Task: estimate the SOGGA result for Br<sub>4</sub>ORbV (C2).
Answer: bulk modulus 8 GPa

Task: estimate the PET-OMAD-S (machine-learned potential) result for Al<sub>6</sub>Ge<sub>2</sub>Pd (P-62m).
Answer: bulk modulus 88 GPa